Simulation summary

formula	symmetry	method	result
LaNi₂Ge	#51	r²SCAN	ρλ along the worst axis 18.2 ×10⁻¹⁶ Ω m²
Tl3Cr2SbSe6	C2/m	r2SCAN+rVV10	ρλ along the worst axis 479 ×10⁻¹⁶ Ω m²; transport spin polarisation 100 %